DFT results

[r2SCAN+rVV10] AlN(0001) with Al on-top site coverages θ(NH2) = 0.75 and θ(NH3) = 0.25, band of the wag of NH2 bonded to Al (mixed with the rock of NH2 bonded to Al; motion of the slab's own bonds; the highest in wavenumber of 3 such; one mode per cell), slab model with a cell area of 1.0 nm² (remark: the slab has an unscreened polarization field): vibrational frequency in the harmonic approximation = 753 1/cm
[r2SCAN+rVV10] OH-terminated α-cristobalite SiO2(101) with 4.9 single Si-OH groups per nm², gain peak (mostly the O-H stretch of hydrogen-bonded OH bonded to Si; the lower in wavenumber of 2 such) in the infrared difference spectrum (after less before, reacting groups only, field normal to the surface, 20 cm-1 line width) of the step Hf-O-H* + SiCl4 → Hf-O-SiCl3* + HCl (earlier: HfCl4 binds at O-H and loses Cl as HCl, then H2O replaces the grafted group's Cl with OH, releasing HCl (three times)), slab model with a cell area of 1.6 nm² (remark: such values missed their lab check in r2SCAN+rVV10; the product may have lower forms): vibrational frequency in the harmonic approximation = 3441 1/cm